Computed values

compound  symmetry  system  functional  remark  result
CuAl2-type NiTa₂  -  -  vdW-DF  -  density of electronic states g(E) within roughly 0.2 eV on either side of the Fermi level 1.026 states/eV per atom
CoPSe  Pmn2₁, #31  -  vdW-DF-cx  -  density of electronic states g(E) within roughly 0.2 eV on either side of the Fermi level 0.124 states/eV per atom
In₃Au₂Sb  R3m, #160  -  PBEsol+SOC  -  density of electronic states g(E) within roughly 0.2 eV on either side of the Fermi level 0.384 states/eV per atom
Y2ZrN3  P-3m1  at 8 GPa  r2SCAN meta-GGA  -  density of electronic states g(E) within roughly 0.2 eV on either side of the Fermi level 0.177 states/eV per atom
SrRhGa  P4/nmm  -  DFT-LDA  -  density of electronic states g(E) within roughly 0.2 eV on either side of the Fermi level 0.303 states/eV per atom
Cu₃IrMg₂  R-3m, #166  -  WC  -  density of electronic states g(E) within roughly 0.2 eV on either side of the Fermi level 0.427 states/eV per atom
NbCuGe  I4/mmm, #139  -  HSE06 hybrid DFT  -  density of electronic states g(E) within roughly 0.2 eV on either side of the Fermi level 0.200 states/eV per atom
BeTe  Fm-3m  -  DFT-LDA  -  density of electronic states g(E) within roughly 0.2 eV on either side of the Fermi level 0.306 states/eV per atom; average band velocity magnitude at E_F 6.670 10⁵ m/s
ordered Sn₀.₃₇₅Si₀.₁₂₅Ge₀.₅  Amm2, #38  biaxial ε_∥ = +0.5%, (100) plane  DFT (PBEsol)  -  density of electronic states g(E) within roughly 0.2 eV on either side of the Fermi level 0.086 states/eV per atom; strain energy per atom 0.446 meV atom⁻¹; average in-plane stress (tensile positive) 0.541 GPa
ordered In₀.₅Al₀.₅P₀.₅Sb₀.₅  R3m, #160  biaxial ε_∥ = -3.6%, (0001) plane  SCAN  -  density of electronic states g(E) within roughly 0.2 eV on either side of the Fermi level 0.140 states/eV per atom
SnCuHf  P6₃mc, #186  -  WC  -  density of electronic states g(E) within roughly 0.2 eV on either side of the Fermi level 0.390 states/eV per atom
CuCdMg  P4/nmm, #129  with the lattice vectors of MgAgCu  DFT (PBEsol)  doubtful: it relaxed to a cell whose proportions differ from the given one's by over 8%  density of electronic states g(E) within roughly 0.2 eV on either side of the Fermi level 0.258 states/eV per atom; direction-averaged ω_p 7.678 eV; ab-plane unscreened plasma frequency 7.937 eV; Drude ħω_p (c-axis component) 7.131 eV; mean ρ_0 × λ over crystal directions 10.27 10⁻¹⁶ Ω m²; bulk resistivity × MFP, basal plane 9.523 10⁻¹⁶ Ω m²
CuCdAs  P63mc  on the lattice of CuZnAs  DFT-LDA  -  density of electronic states g(E) within roughly 0.2 eV on either side of the Fermi level 0.073 states/eV per atom
Al₄N₂PSb  Cm, #8  -  DFT-LDA  -  density of electronic states g(E) within roughly 0.2 eV on either side of the Fermi level 0.267 states/eV per atom
Cu₆MoNb  P4/mmm, #123  -  PBEsol+SOC  -  density of electronic states g(E) within roughly 0.2 eV on either side of the Fermi level 0.442 states/eV per atom
ScSi₂  I4₁/amd, #141  with the lattice vectors of YSi₂  HSE06 hybrid DFT  -  density of electronic states g(E) within roughly 0.2 eV on either side of the Fermi level 0.386 states/eV per atom
IrCuMg4  P4/mmm  on the lattice of IrCuIn4  vdW-DF-cx  -  density of electronic states g(E) within roughly 0.2 eV on either side of the Fermi level 0.342 states/eV per atom
Ta2W5  R-3m  -  HISS  -  density of electronic states g(E) within roughly 0.2 eV on either side of the Fermi level 0.303 states/eV per atom
RhMo₃  Pm-3n, #223  with the lattice vectors of Nb₃Rh  r2SCAN meta-GGA  -  density of electronic states g(E) within roughly 0.2 eV on either side of the Fermi level 1.419 states/eV per atom
ordered CsNbTe₀.₅S₀.₅Se₂  P1, #1  -  DFT-LDA  -  density of electronic states g(E) within roughly 0.2 eV on either side of the Fermi level 0.299 states/eV per atom
CuCo₃NbTa  R3m, #160  +3% (0001) biaxial strain, out-of-plane dimension fixed  LDA (VWN)  -  density of electronic states g(E) within roughly 0.2 eV on either side of the Fermi level 1.228 states/eV per atom
W5GeSi4  P4/mmm  -  HSE06 hybrid DFT  doubtful  density of electronic states g(E) within roughly 0.2 eV on either side of the Fermi level 0.730 states/eV per atom
Ni5BiTe2  I4/mmm  -  r2SCAN meta-GGA  -  density of electronic states g(E) within roughly 0.2 eV on either side of the Fermi level 0.674 states/eV per atom
B2 VRu  Pm-3m  +3% biaxial strain in the (110) plane, other dimensions held  HSE06 hybrid DFT  -  density of electronic states g(E) within roughly 0.2 eV on either side of the Fermi level 1.199 states/eV per atom; average band velocity magnitude at E_F 3.902 10⁵ m/s; strain energy per atom 38.58 meV atom⁻¹; average in-plane stress (tensile positive) 14.91 GPa